First-principles data

Crystal  Symmetry  Case  Functional  Remark  Result
AlCl/CoAl(110), Al/Co-terminated surface  -  A = 0.91 nm²  RPBE//rev-vdW-DF2  not checked against measurements  mean adsorption energy per adsorbate (negative if bound) (1.1 per nm²) -2.64 eV; mean adsorption energy per adsorbate (negative if bound) (6.6 per nm²) -2.55 eV; mean adsorption energy per adsorbate (negative if bound) (7.7 per nm²) -2.51 eV; mean adsorption energy per adsorbate (negative if bound) (8.8 per nm²) -2.37 eV; mean adsorption energy per adsorbate (negative if bound) (9.9 per nm²) -2.08 eV
SiH3N(C(CH3)(NCH3))(CH3) adsorbed on Si-terminated IrSi(011) (axes b < a < c)  -  -  rev-vdW-DF2  this method missed its lab check; some starts fell apart, so it may be short-lived  adsorption energy (negative if bound) -1.75 eV; formation energy (against CH4(g), NH3(g), SiH4(g) and H2(g)) 2.52 eV
reaction Ru(tmm)(CO)3(g) + 7 N2O(g) → Ru(s) + 3 CO2(g) + 4 CO(g) + 3 H2(g) + 7 N2(g)  -  tmm: trimethylenemethane  r2SCAN+rVV10//rev-vdW-DF2  this method missed its lab check, putting depositions too far uphill  electronic reaction energy -12.57 eV; reaction free energy with each gas at 1 bar (200 °C) -19.68 eV; reaction free energy with each gas at 1 bar (300 °C) -20.94 eV; reaction free energy with each gas at 1 bar (400 °C) -22.22 eV
cyclo[C(CCH2)CHCHCHCH] ring on the Ru/Si termination of CsCl-type RuSi(110)  -  -  rev-vdW-DF2  -  shortest bond from adsorbate C to surface Ru 2.20 Å; shortest bond from adsorbate C to surface Si 1.90 Å; longest C-C bond length within the adsorbate 1.51 Å
Si-I  -  nickel on a lattice site (NiSi), net spin moment: 1 μB for charge +1, 0 μB for charge 0  HISS + one-dimensional multiphonon theory with HSE06 coupling  the spin is unsure; a lower electronic state was found; the carrier changes its orbital on the way; from an extrapolated curve; near or past the s-wave limit, so it only shows fast capture; such values missed their lab check badly, and real capture can be far faster  direct multiphonon capture cross-section at 300 K (hole capture at charge 0) 1.8e-13 cm²
an SnS-type monolayer of GeSe  -  at +2% strain along the armchair axis with the other axis held, relaxed from a polar start  r2SCAN+rVV10  not checked against measurements  lattice constant along the armchair axis 4.708 Å; lattice constant along the zigzag axis 3.772 Å; thickness between its outer atomic planes 2.60 Å; polar displacement of the metals along the armchair axis 0.624 Å; in-plane 2D polarization 502 pC/m; effective charge of a metal atom over its polar displacement 4.5 e
L12 Mg3In  Pm-3m  (001) top surface, current in that plane and perpendicular to [100], single crystal with fully diffuse surfaces  r2SCAN + a Boltzmann size-effect model  not checked against measurements; its bulk resistivity comes from a calculation that missed its lab check  square-wire resistivity at 295 K (5 nm wide) 24.6 μΩ cm; square-wire resistivity at 295 K (10 nm wide) 15.3 μΩ cm; square-wire resistivity at 295 K (20 nm wide) 10.6 μΩ cm
hydroxylated m-ZrO2(-111) with 4.5 bridging OH/nm²  -  reaction [C5H7O2]* + Ru(tmm)(CO)3 → [C5H7O2]Ru(tmm)(CO)2* + CO (Ru(tmm)(CO)3 = tricarbonyl(trimethylenemethane)ruthenium) at a full inhibitor layer of acetylacetone (enol) (bound by Hacac + OH* → C5H7O2* + H2O; 3.0 per nm²), less one molecule per cell,, supercell area of 1.33 nm²  r2SCAN+rVV10  not checked against measurements; the reference layer relaxed to a lower form  reaction energy (from the separated reactants to the adsorbed products) 1.28 eV; reaction energy (from the separated reactants to the separated products) 1.18 eV
a-InGaZnO4 (cooling rate 3 K/ps)  -  O atom (bonded to 1 In, 1 Ga and 2 Zn; 3.40 Å from the defect) at interstitial H (charge -1; as a hydroxyl; nearest metals In at 2.5 Å, In at 2.5 Å, In at 2.7 Å, Zn at 2.8 Å and Zn at 2.8 Å)  HSE06 on r2SCAN geometries  such values missed their lab check; a learned potential made the glass; it may ionize in a larger cell; metals trap two of the electrons, and in HSE06 such forms are almost never as stable as charge +1; includes a lasting rearrangement of the glass  quadrupole coupling C_Q of ¹⁷O 3.69 MHz
wurtzite-type BeO with magnesium substituted on 8.33% of the cation sites  -  zero pressure, one Be44Mg4O48 SQS, single-domain state  r2SCAN+rVV10  not checked against measurements  elastic constant C11 412 GPa; elastic constant C12 132 GPa; elastic constant C13 105 GPa; elastic constant C33 418 GPa; elastic constant C44 133 GPa
Al-doped monoclinic Hf0.5Zr0.5O2 (P21/c) with Al on 6.25% of cation sites and charge-compensating vacancies on 1.56% of O sites  -  Hf15Zr15Al2O63 SQS supercell, one configuration, matched to the polar phase's (001) plane at 0% biaxial strain, own lowest-energy orientation  DFT-PBEsol  not checked against measurements  mean static permittivity (at fixed strain) 19.0; static permittivity normal to the film (at fixed strain, with its long axis along the film's normal and its twofold axis in the film's plane) 16.1; mean optical permittivity 5.03; lowest principal static permittivity (at fixed strain) 15.8; middle principal static permittivity (at fixed strain) 20.2; highest principal static permittivity (at fixed strain) 21.0
substitutional Cu on the Rh site 3.3 Å below the Si-terminated (011) surface of MnP-type RhSi  -  indices refer to a cell with b < a < c  r2SCAN+rVV10 on rescaled rev-vdW-DF2 geometries  the same calculation in rev-vdW-DF2 missed its lab check on pure metals  substitution energy (Cu taken from solid Cu, Rh returned to solid Rh) 1.58 eV
the gas-phase ion-pair formation e⁻ + Sn(OH)(dmap) → Sn(dmap)⁺ + OH⁻ + e⁻  -  dmap: 1-dimethylamino-2-propoxo  r2SCAN-D4//ωB97X-D3(BJ)  not checked against measurements  thermochemical threshold energy at 0 K 7.86 eV
isolated neutral Si–Ir diatomic system  -  lowest unrestricted SCF solution located  scalar-relativistic ωB97M-V  unlike r2SCAN's  net number of unpaired spins (0.9 Å apart) 1
a-SiO2 with an OH site density of 4.1 sites/nm²  -  reaction O-H* + Ti(NMe2)4 → O-Ti(NMe2)3* + HNMe2 (Ti(NMe2)4 = tetrakis(dimethylamido)titanium) at a full inhibitor layer of acetic acid (bound by AcOH + OH* → C2H3O2* + H2O; 3.4 per nm²), less one molecule per cell,, supercell area of 1.45 nm²  ωB97M-V//r2SCAN+rVV10  not checked against measurements; one patch of a glass that a learned potential made; the slab has a lower form  reaction energy (from the separated reactants to the adsorbed products) -1.78 eV
one H2 molecule on free-standing graphene with a single C vacancy  -  -  HSE06-D3(BJ) on r2SCAN+rVV10 geometries  r2SCAN+rVV10 missed its lab check on the few such cases measured; one such state, which may not be the lowest  energy relative to the free gas (dissociated and chemisorbed) -3.47 eV
amorphous ternary oxide containing indium and gallium in a mole ratio of 3 to 1  -  O atom (bonded to 3 In; 2.33 Å from the defect) at interstitial H (charge +1; as a hydroxyl; nearest metals In at 2.4 Å, Ga at 2.7 Å, In at 2.7 Å, In at 2.8 Å and In at 2.9 Å)  DFT-r2SCAN  such values missed their lab check; a learned potential made the glass  quadrupole coupling C_Q of ¹⁷O 4.58 MHz; field-gradient asymmetry η 0.25
amorphous ternary oxide containing gallium and zinc in a mole ratio of 1 to 5  -  Zn atom (bonded to 4 O; 3.87 Å from the defect) at an O vacancy holding one H (charge +1; as H on metal; the missing O was bonded to 4 Zn; nearest metals Zn at 1.8 Å, Zn at 1.9 Å, Zn at 1.9 Å, Zn at 2.7 Å and Ga at 3.8 Å)  DFT-r2SCAN  such values missed their lab check; a learned potential made the glass  quadrupole coupling C_Q of ⁶⁷Zn 21.7 MHz; field-gradient asymmetry η 0.62
an O vacancy in amorphous In-Zn oxide (In:Zn = 5:1)  -  174-atom sample no. 1  r2SCAN + transition-state theory  a learned potential made the glass; not checked against measurements  log10 of the defect's diffusivity in cm²/s (at 100 °C, Fermi level at the conduction band minimum, with trapping at charge 0) -19.0; log10 of the defect's diffusivity in cm²/s (at 200 °C, Fermi level at the conduction band minimum, with trapping at charge 0) -15.5; log10 of the defect's diffusivity in cm²/s (at 300 °C, Fermi level at the conduction band minimum, with trapping at charge 0) -13.2; log10 of the defect's diffusivity in cm²/s (at 400 °C, Fermi level at the conduction band minimum, with trapping at charge 0) -11.6
substitutional In atom in the top layer of Pt(111)  -  -  RPBE on rescaled rev-vdW-DF2 geometries  the same calculation in rev-vdW-DF2 missed its lab check on pure metals  substitution energy (In taken from gaseous InH3 minus 3/2 H2, Pt returned to solid Pt) -3.59 eV; segregation energy (from the like site 4.6 Å deep, negative if this site is favored) -0.59 eV
Ti(0001) with 0.8×10¹⁴ cm⁻² Cl adsorbed on the terrace  -  etch step *TiCl2 + *Cl → TiCl3(g) (the Ti is an adatom, and takes Cl from the terrace), cell area 1.19 nm²  r2SCAN+rVV10  not checked against measurements; r2SCAN+rVV10's magnetism here may be an artefact  reaction energy (to the adsorbed product in its lowest form found) 0.37 eV
H_O (one H on an O site) in amorphous In-Ga-Zn oxide with In:Ga:Zn = 2:1:2  -  charge: -1, H–Zn bond: 1.69 Å, H–In bond: 1.82 Å, nearest O to H: 2.58 Å  DFT-r2SCAN  a learned potential made the glass; this method's wavenumbers just missed their lab check  highest harmonic wavenumber of H 1610 cm-1; Bader charge of H -0.41 e
the gas-phase reaction Ti(NCO)(OMe)3 → Ti(OMe)3 + NCO  -  -  ωB97M-V//PBE0-D3(BJ)  not checked against measurements  bond dissociation enthalpy at 298 K 409.2 kJ/mol; Gibbs energy of reaction at 298 K and 1 bar 349 kJ/mol; Gibbs energy of reaction at 500 K and 1 bar 306 kJ/mol; Gibbs energy of reaction at 700 K and 1 bar 264 kJ/mol
α-Al2O3  R-3c  carbon-on-oxygen substitution (CO), charge 0, spin 1, about C2 symmetry, nucleus: O with 4 Al at 1.85 to 1.98 Å, 2.8 Å from the atom with the most spin, mean of 2 alike  DFT-HSE06  -  net p spin on the atom (in its PAW sphere) 0.025 electrons